{"formula": "AlIn2Zr", "sg": "I4/mmm", "xc": "PET-OMat-S (machine-learned potential)", "Hill-averaged shear modulus GH [GPa]": 58.44, "E_VRH [GPa]": 142.2, "stiffness matrix element C11 [GPa]": 149.7, "stiffness matrix element C12 [GPa]": 71.20, "stiffness matrix element C13 [GPa]": 37.06, "stiffness matrix element C33 [GPa]": 163.1}
{"formula": "CdPb3SeTe3", "sg": "Cm", "case": "(010) surface plane, 4.4 Å slab", "xc": "HISS", "ionization potential [eV]": 5.55}
{"formula": "Ca3MnNiO6", "sg": "R-3c", "case": "neutral O interstitial, 44-atom cell, from the pure elements", "xc": "r2SCAN", "remark": "not the ground state", "formation enthalpy [eV]": 1.36}
{"formula": "Sn2ZrS4Se2", "sg": "C2/m", "xc": "HISS", "computed minimum vertical band gap [eV]": 2.105}
{"formula": "3R β-CuCNS", "sg": "R3m", "case": "V substituting for Cu, 25% V", "xc": "r2SCAN", "lattice parameter a [Å]": 3.783, "c-axis lattice parameter [Å]": 16.75, "d_avg (doped site to nearest atom) [Å]": 1.977, "volumetric strain based on volume per atom [%]": 2.014}
{"formula": "Sc9Mg3O2", "sg": "P-3m1", "case": "Zn_Mg (site 1 of 2), 1 in every 6 substituted", "xc": "r2SCAN", "electronic density of states near the Fermi level (within about 0.4 eV) [states/eV per atom]": 0.856}
{"formula": "In4GaAl3Sb8", "sg": "Cm", "case": "Ge substituting for Al (site 3 of 3), 11.1% Ge", "xc": "r2SCAN", "computed maximum gap around the Fermi energy [eV]": 0.442, "computed occupied-unoccupied gap [eV]": 0.000}
{"formula": "MnTeMoO6", "sg": "P2_12_12", "case": "nanosheet, thickness 1 layer", "xc": "rVV10", "remark": "not the ground state", "electron affinity (EA) [eV]": 5.11}
{"formula": "TbCsS2", "sg": "R-3m", "case": "(11-20) surface plane, 8.1 Å slab", "xc": "HSE06", "ionization potential [eV]": 4.75}
{"formula": "In2Ti6N", "sg": "P-3m1", "case": "(10-10) surface plane, 5.1 Å slab", "xc": "LDA", "vacuum work function [eV]": 4.27}
{"formula": "Mo5V4", "sg": "C2/m", "xc": "vdW-DF2", "remark": "doubtful: it includes the strain energy of another functional's geometry", "formation energy [eV/atom]": -0.06}
{"formula": "AlZn2Rh4Hf", "sg": "P4/mmm", "case": "Ge_Al, 1 in every 4 substituted", "xc": "GAM", "electronic density of states near the Fermi level (within about 0.4 eV) [states/eV per atom]": 0.217}